{"formula": "Zr4P", "sg": "Pm-3m, #221", "xc": "PET-OMat-S (machine-learned potential)", "lowest optical phonon at the zone centre (negative if imaginary) [cm⁻¹]": -47.10}
{"formula": "Hf5Ti2N3", "sg": "R-3m, #166", "xc": "PET-OMat-S (machine-learned potential)", "lowest optical phonon at the zone centre (negative if imaginary) [cm⁻¹]": 35.38}
{"formula": "bcc Ar", "sg": "Im-3m, #229", "xc": "rVV10", "energy relative to the hcp structure [meV/atom]": 5.31}
{"formula": "HfGeO4", "sg": "Cm, #8", "xc": "optPBE-vdW", "electron effective mass [m_e]": 0.51}
{"formula": "Mn4FePt3", "sg": "Pmmm, #47", "xc": "BEEF-vdW", "density of states within about 0.2 eV of the Fermi level [states/eV per atom]": 0.747, "spin polarisation near the Fermi level [%]": 50.75, "largest spin moment on one atom [μB]": 3.685}
{"formula": "SnGeSe2", "sg": "P-1, #2", "xc": "PET-OMAD-S (machine-learned potential)", "volume [Å³/atom]": 23.8}
{"formula": "SeOCl2", "sg": "P21/m", "case": "at 1 GPa", "xc": "r2SCAN+D3(BJ)", "volume [Å³/atom]": 22.7}
{"formula": "GaAlPSb", "sg": "Pmc2_1, #26", "xc": "PET-OMat-S (machine-learned potential)", "shear modulus (Hill average) [GPa]": 34.93, "Young's modulus (Hill average) [GPa]": 87.53, "Poisson's ratio (Hill average)": 0.253, "Vickers hardness (empirical estimate) [GPa]": 5.274, "longitudinal speed of sound in a polycrystal [km/s]": 5.069, "transverse speed of sound in a polycrystal [km/s]": 2.915}